| Crystal | Space group | Case | Functional | Remark | Result |
|---|---|---|---|---|---|
| Pd3Ni3GeSi2 | #143 | Bi_Si (next to 3 Ni and 6 Pd), 1 out of 6 | AM05 | - | density of states within about 0.4 eV of the Fermi energy 0.271 states/eV per atom |
| BaPtSb | #187 | - | r²SCAN | doubtful | density of states within about 0.4 eV of the Fermi energy 0.534 states/eV per atom |
| Ni6AlBi | #25 | - | SCAN | - | density of states within about 0.4 eV of the Fermi energy 0.805 states/eV per atom |
| Ba4Pt2LiAuAs4 | #44 | - | vdW-DF2 | doubtful | density of states within about 0.4 eV of the Fermi energy 0.355 states/eV per atom |
| CsMn2P2 | #139 | As_P, dopant: As, 25% | GGA-PBEsol | - | density of states within about 0.4 eV of the Fermi energy 0.657 states/eV per atom; spin polarization near the Fermi level -58.39 %; total magnetization of the cell 7.119 μB; largest atomic spin magnetic moment 1.829 μB |
| TiSnSe2S2 | - | free-standing 2D crystal | revPBE | - | density of states within about 0.4 eV of the Fermi energy 0.251 states/eV per atom |
| WMoN2 | P63/mmc | neutral Mo vacancy, 32-atom cell | DFT-LDA | - | density of states within about 0.4 eV of the Fermi energy 0.377 states/eV per atom |
| TiW2TaSi4 | #25 | Zn_Si (next to 6 Si, 2 Ta, 1 Ti and 3 W), dopant: Zn, 25% | GGA-PBE | - | density of states within about 0.4 eV of the Fermi energy 0.595 states/eV per atom |
| Mo3ReTe8 | Pmm2 | Sb substituting for Te (site 4 of 4), 6.25% Sb | GGA-PBE | - | density of states within about 0.4 eV of the Fermi energy 0.420 states/eV per atom |
| W5Mo2C7 | Cm | neutral W vacancy (site 4 of 5), 42-atom cell | r2SCAN+D3(BJ) | - | density of states within about 0.4 eV of the Fermi energy 0.204 states/eV per atom |
| MgZn2Si2GeP6 | #8 | - | r²SCAN | doubtful: the average over energy may be far from the value at the Fermi level itself, and can even change the other way | density of states within about 0.4 eV of the Fermi energy 0.172 states/eV per atom |
| Ta6GaGe | #200 | - | PW91 | - | density of states within about 0.4 eV of the Fermi energy 1.077 states/eV per atom |
| ordered Hf0.5Zr0.5 | #187 | - | GGA-PBE | - | density of states within about 0.4 eV of the Fermi energy 0.956 states/eV per atom |
| LiNiAl2 | Fm-3m | - | GGA-PBEsol | - | density of states within about 0.4 eV of the Fermi energy 0.249 states/eV per atom |
| cubic Laves phase NbCr2 | - | - | optB88-vdW | doubtful | density of states within about 0.4 eV of the Fermi energy 1.029 states/eV per atom |
| FeB-type TiSi | - | Ta_Ti, dopant: Ta, 25% | GGA-PBE | doubtful: the average over energy may be far from the value at the Fermi level itself, and can even change the other way | density of states within about 0.4 eV of the Fermi energy 0.456 states/eV per atom |
| HfTaC2 | #166 | - | DFT-LDA | - | density of states within about 0.4 eV of the Fermi energy 0.275 states/eV per atom |
| Hf3TaNb2N6 | P3m1 | Zr substituting for Hf (site 1 of 3), 1 in 12 | DFT-LDA | - | density of states within about 0.4 eV of the Fermi energy 0.302 states/eV per atom |
| ordered TaW0.5Mo0.5C2 | #5 | - | r²SCAN | - | density of states within about 0.4 eV of the Fermi energy 0.517 states/eV per atom |
| Sn3N2P2 | #11 | S_P (5-fold site), 1 out of 8 | GGA-PBEsol | - | density of states within about 0.4 eV of the Fermi energy 0.129 states/eV per atom |
| Sn4GeCSi10 | #6 | - | GGA-PBE | - | density of states within about 0.4 eV of the Fermi energy 0.082 states/eV per atom; alloy formation enthalpy from the R3m parent compounds Sn2GeSi5 and Sn2CSi5 3.227 meV atom⁻¹ |
| ordered Hf0.5Zr0.25Ti0.25N | #12 | V_Ti⁰, 32-atom simulation cell | r²SCAN | - | density of states within about 0.4 eV of the Fermi energy 0.298 states/eV per atom |
| Ca2Si3C | #155 | Cl_C, 1 out of 4 | PBEsol+D3(BJ) | - | density of states within about 0.4 eV of the Fermi energy 0.345 states/eV per atom |
| Li2PdAl | #216 | Hg_Al, 1 out of 8 | GGA-PBE | - | density of states within about 0.4 eV of the Fermi energy 0.381 states/eV per atom |
| CaIrO3 | #63 | V_O⁰ (5-fold site), 30-atom simulation cell | GGA-PBEsol | - | density of states within about 0.4 eV of the Fermi energy 0.503 states/eV per atom |
| CaF2-type NiSi2 | - | V_Ni⁰, 24-atom simulation cell | GGA-PBEsol | - | density of states within about 0.4 eV of the Fermi energy 0.288 states/eV per atom |
| La5Pb3 | P63/mcm | K substituting for La (8-fold site), 1 in 20 | GGA-PBEsol | - | density of states within about 0.4 eV of the Fermi energy 0.999 states/eV per atom |
| Zr2VN3 | #164 | - | r²SCAN | - | density of states within about 0.4 eV of the Fermi energy 0.465 states/eV per atom; spin polarization near the Fermi level 29.19 %; largest atomic spin magnetic moment 1.120 μB |
| rock-salt ZrN | - | H_i⁰, 54-atom simulation cell | r²SCAN | - | density of states within about 0.4 eV of the Fermi energy 0.305 states/eV per atom |
| 1T-TiSe2 | - | Al_Ti, 1 out of 9 | rVV10 | - | density of states within about 0.4 eV of the Fermi energy 0.303 states/eV per atom |
| Pt3PdGe2Si2 | Pm | Al substituting for Ge (next to 2 Ge, 2 Pd and 4 Pt), 12.5% Al | r²SCAN | - | density of states within about 0.4 eV of the Fermi energy 0.249 states/eV per atom |
| NbMoB4 | #191 | Mo_Nb⁰, 24-atom simulation cell | GGA-PBE | - | density of states within about 0.4 eV of the Fermi energy 0.411 states/eV per atom |